Calculated properties

- cubic TiMoRe2 in Fm-3m, no. 225, (110) face, 11.0 Å thick film: GGA-PBE work function 4.66 eV
- rhombohedral Sb in R-3m, (11-20) surface, 4.4 Å film: GGA-PBE work function 4.31 eV [measured: Sb (R-3m): work function = 4.55 eV (polycrystal, preferred literature value)]
- monoclinic HfTiGeSi3 in C2, no. 5, (100) face, 8.6 Å thick film: GGA-PBEsol work function 4.15 eV
- rhombohedral LaZrBr2 in R3m, no. 160, nanosheet, 3 layers thick: PBE+D3(BJ) (remark: doubtful) work function 4.18 eV